## amorphous Si3N4 with 4.3 NH2 and 4.3 NH per nm², reaction [C2H4S2]H* + MoCl5 → [C2H4S2]MoCl4* + HCl at a full inhibitor layer of 1,2-ethanedithiol (bound by ethanedithiol + NH2* → C2H5S2* + NH3; 3.4 per nm²), 1.16 nm² cell
r2SCAN+rVV10 results
remark: one patch of a glass that a learned potential made; the reference layer relaxed to a lower form; the slab has a lower form
Bader charge of the reacting S atom at the transition state: -0.25 e
Bader charge of the reacting H atom at the transition state: 0.34 e
Bader charge of the reacting Mo atom at the transition state: 2.00 e
Bader charge of the reacting Cl atom at the transition state: -0.46 e

## wurtzite BeO doped with 41.7% Mg on the cation sites, fully relaxed, single Be₂₈Mg₂₀O₄₈ SQS, single domain
r2SCAN+rVV10 results
remark: not checked against measurements
piezoelectric stress constant e33: 2.01 C m⁻²
piezoelectric stress constant e31: -0.51 C m⁻²
piezoelectric stress constant e15: -0.18 C m⁻²
e31,f piezoelectric coefficient of a substrate-clamped film: -1.59 C m⁻²

## monoclinic zirconia in #14, missing Zr atom, charge -3, spin 1/2, about C1 symmetry, nucleus: O with 4 Zr at 2.18 to 2.30 Å and 1 O at 2.20 Å, 2.2 Å from the atom with the most spin
HSE results
remark: this charge is never the stable one
¹⁷O A_iso: -57.7 MHz
anisotropic part b of the ¹⁷O hyperfine interaction (A∥ = a_iso + 2b): -33.6 MHz
¹⁷O nuclear quadrupole coupling e²Qq/h: -2.93 MHz
quadrupole asymmetry parameter: 0.13
Voronoi atomic spin population ρ: 0.200 electrons
local s-channel spin population (PAW-sphere projection): 0.008 electrons

## hydroxylated (111) surface of bixbyite In₂O₃ with a bridging OH density of 3.4 nm⁻², band of the bend of OH bonded to three In (the lower in wavenumber of 2 such; 3 modes per cell) at the reacting site after the step O-H* + HfCl4 → O-HfCl3* + HCl, cell area 1.8 nm²
r2SCAN+rVV10 results
remark: such values missed their lab check in r2SCAN+rVV10; the product may have lower forms
lowest harmonic frequency in the band: 720 cm^-1
ω_harm (highest mode of the band): 771 cm^-1

## single germanium atom substituted into the iridium lattice 3.8 Å beneath the (100) face
BEEF-vdW on rescaled rev-vdW-DF2 geometries results
remark: the same calculation in rev-vdW-DF2 missed its lab check on pure metals; the real surface reconstructs, unlike this one
substitutional energy of Ge at the Ir site (μ_Ge and μ_Ir from the pure solids): 0.52 eV

## a-In–Ga–Zn–O with cation ratio In:Ga:Zn = 4:2:3, O atom (neighbours Zn at 1.93 Å (which has 4 O), Zn at 2.06 Å (4 O), Zn at 2.07 Å (4 O), In at 2.18 Å (5 O); 2.58 Å from the defect) at an O vacancy (charge +2; the missing O was bonded to 2 In and 2 Zn; nearest metals In at 2.2 Å, Zn at 2.3 Å, Zn at 2.4 Å, In at 2.5 Å and In at 3.4 Å), smeared by 1 eV, energy axis anchored to the peak position measured for ZnO
r2SCAN with a full core hole results
remark: such values missed their lab check; a learned potential made the glass
onset energy of the oxygen K-edge NEXAFS spectrum at the 0.25 Mb level: 531.63 eV
centroid energy of the O K-edge absorption spectrum between 528 and 548 eV: 538.40 eV
O K-edge XAS peak position (1st of 2 peaks): 534.5 eV
energy position of oxygen K-edge XANES peak 2 of 2: 537.0 eV

## P21/c ZrO₂ with 6.25% of the cations replaced by Si, lattice-matched to the polar phase's (111) plane under +3% biaxial strain, own minimum-energy orientation, cation disorder from a single Zr₃₀Si₂O₆₄ SQS
GGA-PBEsol results
remark: not checked against measurements
shortest edge length of the pseudo-cubic unit cell: 4.986 Å
intermediate axis length of the pseudocubic unit cell: 5.187 Å
longest pseudocubic lattice constant: 5.291 Å

## ruthenium in #194, tensile axis ∥ [101̄0], all other σij = 0
RPBE results
remark: not checked against measurements
engineering strain corresponding to the ideal tensile strength: 16.2 %

## sulfur at the coincidence-lattice interface of copper (111) with the titanium-terminated (111) face of TiN, interfacial solute density of one atom per 0.66 nm², 4:3 surface cells in coincidence at 30°, TiN side strained by -2.4% and -2.4%
r²SCAN results
remark: this method missed its lab check; an idealized interface, with no sites tried inside the TiN; the conductor would break within itself first
Rice-Wang change in cleavage work per impurity atom (negative when embrittling), impurity left on the Cu side of the cleaved interface: -1.05 eV
change in work of separation per area for cleavage that leaves the solute on copper: -0.25 J/m2

## zinc-blende SiGe in F-43m, interstitial O, an ordered alloy, in its lowest form at each charge
DD-r2SCAN results
remark: not checked against measurements
defect relaxation volume for q = 0: 12.9 Å³
minimum dE_f/dε over defect orientations for biaxial tensile strain in the (001) plane, charge state 0: -95 meV/%
(dE_f/dε_∥)_max over orientations, (001) biaxial strain, tension positive, q = 0: -88 meV/%
lowest slope of formation energy vs. tensile strain among defect orientations, uniaxial stress along [110], charge 0: -96 meV/%
dE_f/dε for uniaxial stress ∥ [110] (ε > 0 in tension, q = 0, max. over orientations): 4 meV/%

## adsorbed Mo(HI)NI₂ on β-phase Mo₂N(001) with a mixed Mo–N termination
rev-vdW-DF2 results
remark: some starts fell apart, so it may be short-lived
q_ads (Bader): -1.26 e
adsorption-induced work function shift Δφ for a surface area of 1.08 nm² per adsorbate: -0.03 eV
upper end of the adsorbate's harmonic vibrational spectrum: 1471 cm^-1

## bare monoclinic WO3(001), ordered monolayer of the thiol C12H26S (R-SH → RS* + H*, R = dodecyl, H* on a surface anion), 1.84 molecules per nm², 1 per cell
rev-vdW-DF2 results
remark: protons moved, so the layer isn't quite the equation's product
total number of gauche linkages in the tails: 0 per cell
average number of molecule–surface bonds: 1 per molecule
S–W adsorption bond length (S of the molecule, W of the surface): 2.81 Å

## reaction SiCl₃F(a) → SiCl₃(a) + F(a) on IrSi(011), Si termination, b < a < c axis convention
RPBE//rev-vdW-DF2 results
remark: not checked against measurements
energy change of the surface reaction, each species adsorbed on its own: -1.15 eV

## Si(100)-(2×1) surface with every surface dimer terminated by one H per atom, etch step (*Si)2Si(OH)2 + H2O(g) + H2O(g) → (*Si)Si(OH)3 + *SiH + H2O(g) (H2O breaking the Si-Si back bond, with a second H2O as the proton's relay; once the site has reacted with 1 H2O), 1.18 nm² surface cell
transition-state theory on HSE06-D3(BJ)//r2SCAN+rVV10 with a CCSD(T) cluster correction results
remark: r2SCAN+rVV10 missed its lab check on barriers
log10 of the kinetic constant in s⁻¹ for the adsorbed molecule passing over the barrier at 25 °C: -14.6
log10 of the kinetic constant in s⁻¹ for the adsorbed molecule passing over the barrier at 250 °C: -3.6
log10 of the kinetic constant in s⁻¹ for the adsorbed molecule passing over the barrier at 600 °C: 2.2

## CuAl in C2/m, 0.2 at.% excess Cu, cell with β = 125°
r2SCAN + transition-state theory with r2SCAN vibrations results
remark: this method missed its lab check on diffusion in compounds; leaves out a mechanism that could be faster; a lower path may exist
activation energy for net-transport (non-tracer) diffusion of whole formula units along the b axis at 300 °C: 1.69 eV
log10 of the mass-transport (not tracer) diffusion coefficient of whole formula units in cm²/s at 100 °C along the b axis: -24.9
log10 of the mass-transport (not tracer) diffusion coefficient of whole formula units in cm²/s at 300 °C along the b axis: -16.9
log10 of the mass-transport (not tracer) diffusion coefficient of whole formula units in cm²/s at 400 °C along the b axis: -14.7
frequency factor of the diffusion coefficient for net transport of entire formula units in the b direction (not tracer diffusion): 0.007 cm²/s
activation volume of the effective mass-transport diffusion coefficient of complete formula units, non-tracer, ∥ b: 0.07 atomic volumes

## amorphous HfO₂ with 6.7 OH/nm², reaction [C5H7O2]* + HfCp(NMe2)3 → NMe2* + [C5H7O2]Hf(C5H5)(NMe2)2* (HfCp(NMe2)3 = (cyclopentadienyl)tris(dimethylamido)hafnium) at a full inhibitor layer of acetylacetone (enol) (bound by Hacac + OH* → C5H7O2* + H2O; 3.3 per nm²), A = 1.19 nm², P = 10 Pa
transition-state theory on optB88-vdW//r2SCAN+rVV10 results
remark: not checked against measurements; a higher saddle may lie on the way; from a constrained structure, not a true saddle; one patch of a glass that a learned potential made; the product can fall back, so it assumes a further step that takes 1 s; with estimated vibrations
log10 of net reaction events per site per second at 150 °C, disregarding competing reactions: -22.7
log10 of net reaction events per site per second at 250 °C, disregarding competing reactions: -21.9
log10 of net reaction events per site per second at 350 °C, disregarding competing reactions: -21.7